{"compound": "zinc-blende BN", "method": "PBE0", "computed bandgap energy [eV]": 6.55, "experiment": "band gap = 6.4 eV (zincblende, 300 K, indirect)"}
{"compound": "GaAu", "system": "slab model of the (001) surface, ca. 13 Å thick, outermost gallium exchanged for aluminum", "method": "DFT (LDA)", "DOS near EF (about ±0.2 eV) [states/eV per atom]": 0.341}
{"compound": "La2Y2Lu2O9", "space_group": "P3m1", "system": "neutral Lu-on-Y antisite (site 1 of 2), 45-atom cell, from the pure elements", "method": "SevenNet-l3i5 (machine-learned potential)", "formation energy E_f [eV]": -0.17}
{"compound": "Na2FeZnAs2", "space_group": "P-4m2", "method": "DFT-PBE", "remark": "not the ground state", "DOS near EF (about ±0.4 eV) [states/eV per atom]": 0.607, "spin polarization around the Fermi energy [%]": -62.36, "largest local spin magnetic moment μ_spin [Bohr magnetons]": 2.568}
{"compound": "BiSeI", "space_group": "Pnma", "method": "HSE06+D3(BJ)", "computed bandgap energy [eV]": 2.24, "experiment": "optical gap = 1.28 eV (optical absorption)"}
{"compound": "CdGeN2", "space_group": "P3m1", "method": "MACE-MPA-0 (machine-learned potential)", "bulk modulus B [GPa]": 118}
{"compound": "ordered YSc0.5Al0.5N2", "space_group": "R-3m", "method": "DFT-PBE", "computed max. energy gap near EF [eV]": 0.317, "computed energy gap between occupied and unoccupied states [eV]": 0.317}
{"compound": "ordered Ta0.5Nb0.5WS4", "space_group": "Pmm2", "method": "PBE+D3(BJ)", "lattice parameter along the a axis [Å]": 3.230, "lattice parameter b [Å]": 11.96, "lattice constant c [Å]": 5.606}